{"compound": "Cs2ClF", "space_group": "P4/mmm", "method": "WC", "remark": "doubtful: it includes the strain energy of another functional's geometry", "energy of mixing ΔE_mix (reference states: CsF and CsCl, both in space group Fm-3m) [meV atom⁻¹]": 88.51}